{"formula": "monoclinic ZrO2", "case": "Tc_Zr center, total spin moment of 2 μB in the -1 charge state and 1 μB in the -2 charge state", "xc": "HISS + one-dimensional multiphonon theory with HSE06 coupling", "remark": "the spin is unsure; such values missed their lab check badly, and real capture can be far faster", "direct multiphonon capture cross-section at 300 K (electron capture at charge -1) [cm²]": 3.6e-17}
{"formula": "V-substituted ZnO (P63mc, Zn-site dopant fraction 2.78%, dopant concentration 1.2×10²¹ cm⁻³)", "case": "neutral dopants arranged periodically, fixed undoped r2SCAN cell, without spin-orbit interaction", "xc": "HSE06 on r2SCAN geometries", "remark": "this method missed its lab check", "theoretical change in the band gap on doping (between the host-like band edges) [eV]": -0.075}
{"formula": "dissociation of adsorbed O2 into 2 adsorbed O atoms on Hf/N-terminated HfN(100)", "xc": "rev-vdW-DF2", "remark": "this method missed its lab check; no saddle was found on the path", "energy of the proposed path's top above the adsorbed reactant [eV]": 0.00, "energy of the proposed path's top relative to the gas-phase reactant [eV]": -4.17}
{"formula": "HfSiO4", "sg": "I41/amd", "case": "F on O's site next to Y on Hf's site, charge 0, atom: F with 1 Si at 1.66 Å, 1 Y at 2.32 Å and 1 Hf at 2.47 Å, part of the defect", "xc": "HSE06 ΔSCF on r2SCAN geometries", "remark": "such values missed their lab check, which had only other elements", "core-level F 1s binding-energy shift (relative to F on O's site at charge +1) [eV]": -0.35}